* Ba₃Fe₂NbO₉ [P-3m1, #164]: r²SCAN+U centroid of the phonon DOS 281 1/cm, Debye temperature from the mean phonon frequency 539 K, largest phonon band gap 150 1/cm, E_ZPE 52.3 meV per atom, c_V(298 K) 0.414 J/g·K
* cubic ruthenium ditelluride: r2SCAN meta-GGA average vibrational frequency of the ruthenium atoms 189 1/cm, average vibrational frequency of the tellurium atoms 152 1/cm
* Ba₃Sr₂Si₂N₆ [C2/c, #15]: r2SCAN meta-GGA average vibrational frequency of the barium atoms 95 1/cm, average vibrational frequency of the strontium atoms 143 1/cm, average vibrational frequency of the silicon atoms 484 1/cm, average vibrational frequency of the nitrogen atoms 457 1/cm
* AgSbP2S6 [P-1]: r²SCAN+rVV10 average vibrational frequency of the silver atoms 65 1/cm, average vibrational frequency of the antimony atoms 93 1/cm, average vibrational frequency of the phosphorus atoms 403 1/cm, average vibrational frequency of the sulfur atoms 241 1/cm
* CdIn₄As₄Se [R3m, #160]: r²SCAN+rVV10 centroid of the phonon DOS 142 1/cm, Debye temperature from the mean phonon frequency 272 K, largest phonon band gap 10 1/cm, E_ZPE 26.3 meV per atom, c_V(298 K) 0.250 J/g·K
* BaB2S3O13 [Pnma]: r2SCAN meta-GGA average vibrational frequency of the barium atoms 100 1/cm, average vibrational frequency of the boron atoms 821 1/cm, average vibrational frequency of the sulfur atoms 693 1/cm, average vibrational frequency of the oxygen atoms 548 1/cm
* Si(SeO₃)₂ [P2₁/c, #14]: r2SCAN meta-GGA average vibrational frequency of the silicon atoms 491 1/cm, average vibrational frequency of the selenium atoms 265 1/cm, average vibrational frequency of the oxygen atoms 504 1/cm
* manganese tetrafluoride [P2₁/c, #14]: r²SCAN+U+rVV10 average vibrational frequency of the manganese atoms 368 1/cm, average vibrational frequency of the fluorine atoms 346 1/cm
* Gd(SO4)(OH) [P21/c]: r2SCAN meta-GGA average vibrational frequency of the gadolinium atoms 127 1/cm, average vibrational frequency of the hydrogen atoms 1688 1/cm, average vibrational frequency of the sulfur atoms 698 1/cm, average vibrational frequency of the oxygen atoms 494 1/cm
* LaPtGa [Pnma, #62]: r2SCAN meta-GGA average vibrational frequency of the lanthanum atoms 101 1/cm, average vibrational frequency of the platinum atoms 78 1/cm, average vibrational frequency of the gallium atoms 142 1/cm
* MgTiRh4Zn2 [P4/mmm]: r2SCAN meta-GGA average vibrational frequency of the magnesium atoms 300 1/cm, average vibrational frequency of the titanium atoms 207 1/cm, average vibrational frequency of the rhodium atoms 155 1/cm, average vibrational frequency of the zinc atoms 180 1/cm
* Ba₂NiZrS₅ [Cmc2₁, #36]: r²SCAN+rVV10 average vibrational frequency of the barium atoms 93 1/cm, average vibrational frequency of the nickel atoms 166 1/cm, average vibrational frequency of the zirconium atoms 141 1/cm, average vibrational frequency of the sulfur atoms 225 1/cm